{"compound": "Se2 Ta1", "system": "2D sheet, two layers, parallel, Se over a deeper Se", "method": "HSEsol", "workfunction [eV]": 4.83}
{"compound": "As1 Se3 Sn1", "system": "2D sheet, two layers, parallel, Se over Se", "method": "BEEF-vdW", "workfunction [eV]": 5.49}
{"compound": "Ge1 Ni3 Te2", "system": "2D sheet, two layers, turned 180°, Te over Ge", "method": "r2SCAN+D3(BJ)", "workfunction [eV]": 4.36}
{"compound": "Ni1 Te1", "system": "2D sheet", "method": "N12-SX", "workfunction [eV]": 4.84}
{"compound": "Co1 Se1", "system": "2D sheet, two layers, parallel, Se over Se", "method": "r2SCAN+rVV10", "workfunction [eV]": 4.54}
{"compound": "TaNbCSe2", "system": "sheet", "method": "v2-sregTM", "remark": "doubtful", "workfunction [eV]": 5.14}
{"compound": "In2 O1", "system": "2D sheet, two layers, parallel, In over a deeper In", "method": "LDA", "workfunction [eV]": 4.38}
{"compound": "Ga1 Ni3 Te2", "system": "2D sheet, two layers, parallel, Te over Te", "method": "HISS", "workfunction [eV]": 4.69}